Computed values

compound & space group & case & theory & remark & electron affinity [eV] & lab value \\
\hline
beta-gallium telluride & - & freestanding sheet, N = 4 layers & vdW-DF-cx & - & 4.38 & - \\
LiGdSe2 & R-3m & (11-20) surface, 8.1 Å film & DFT (PBEsol) & - & 3.82 & - \\
Ta$_2$Se$_5$ & Pmmn, no. 59 & freestanding sheet, layer number N = 1 & HSE06@PBE & - & 4.98 & - \\
indium arsenide & - & slab cut parallel to the (110) plane, thickness ~9 Å, N replacing the outermost As atoms & HSE06@PBE & - & 5.18 & - \\
PbGeSSe (1 0 0) & Pmn2$_1$, no. 31 & 8.0 Å slab & revPBE & - & 3.52 & - \\
potassium bismuth sulfide (1 1 0) & P4/mmm, no. 123 & 11.8 Å slab & DFT (PBEsol) & - & 4.22 & - \\
In$_6$Te$_3$Se$_2$S & Cm, no. 8 & freestanding sheet, N = 2 layers & DFT (LDA) & doubtful & 4.64 & - \\
InGaAlSb$_3$ (11$\bar{2}$0) & P3m1, no. 156 & 6.6 Å slab & DFT (LDA) & - & 4.73 & - \\
GeCrTe$_3$ & - & freestanding sheet & DFT (PBEsol) & - & 4.68 & - \\
chalcopyrite CuGaSe2 & I-42d & (110) surface, 3.9 Å film & DFT (LDA) & - & 3.92 & CuGaSe2 (I-42d): electron affinity = 4 eV \\
WSSe & P-3m1 & sheet, 2 layers & DFT (LDA) & - & 3.33 & - \\
thorite (thorium silicate) & - & (1 1 0) face, 10.1 Å slab & hybrid DFT (HSE06) & - & 2.27 & - \\
ordered Mg$_{0.25}$Zn$_{0.75}$O (11$\bar{2}$0) & P3m1, no. 156 & 4.9 Å slab & DFT (PBE) & - & 3.98 & - \\
gallium niobate (0 1 0) & Cmmm, no. 65 & 10.0 Å slab & DFT (r2SCAN) & - & 5.39 & - \\
ordered AlP$_{0.5}$As$_{0.5}$ (11$\bar{2}$0) & R3m, no. 160 & 7.9 Å slab & PBE+D3 & - & 4.11 & - \\
zinc-blende Si$_{0.5}$Ge$_{0.5}$ (1 1 0) & - & H-terminated 21.5 Å slab & DFT (PBE) & - & 3.66 & - \\
indium(I) iodide & Cmcm, no. 63 & freestanding sheet, N = 3 layers & PBE0@PBE & - & 2.74 & - \\
Ge$_2$N$_2$O (1 1 0) & Cmc2$_1$, no. 36 & 19.7 Å slab & HSE06@PBE & - & 4.10 & - \\
InGaP2 & P3m1 & (11-20) surface, 10.0 Å film & DFT (PBEsol) & - & 3.96 & - \\
YSc$_4$N$_5$ (1 1 0) & C2/m, no. 12 & 9.1 Å slab & DFT (PBEsol) & - & 2.92 & - \\
cotunnite-type strontium hydride (0 0 1) & Pnma, no. 62 & 10.8 Å slab & rSCAN & - & 1.18 & - \\
SnGeSiN$_4$ (0 1 0) & P2$_1$/m, no. 11 & 4.7 Å slab & DFT (PBE) & - & 5.71 & - \\
rhombohedral molybdenum disulfide & - & freestanding sheet, N = 3 layers & DFT (PBEsol) & doubtful & 4.42 & MoS2 (P63/mmc): electron affinity = 4 eV \\
indium(III) bromide & C2/m, no. 12 & freestanding sheet, N = 2 layers & HSE06@PBE & - & 4.25 & - \\
gamma-stannous fluoride (0 0 1) & P4$_1$2$_1$2, no. 92 & 6.2 Å slab & HSE06@PBE & - & 2.59 & - \\
PbSnSTe (11$\bar{2}$0) & R3m, no. 160 & 8.8 Å slab & DFT (PBE) & - & 3.59 & - \\
In3AlP4 & P3m1 & (11-20) surface, 10.2 Å film & DFT (PBEsol) & - & 3.92 & - \\
Ga$_2$AlP$_3$ (11$\bar{2}$0) & P3m1, no. 156 & 5.8 Å slab & DFT (LDA) & - & 5.22 & - \\
2H-PbI2 & P-3m1 & sheet, 3 layers & HSE06@PBE & - & 3.63 & - \\
ordered In$_{0.5}$Ga$_{0.5}$N (11$\bar{2}$0) & R3m, no. 160 & 8.5 Å slab & DFT (PBE) & - & 4.63 & - \\
alpha-SnS & Pnma & (110) surface, 7.6 Å film & rev-vdW-DF2 & - & 4.26 & SnS (Pnma): electron affinity = 3.65 eV (single crystal, 300 K, XPS and IPES) \\
Mg$_2$ZnO$_3$ (0 0 1) & I4/mmm, no. 139 & 6.3 Å slab & DFT (PBE) & - & 2.38 & - \\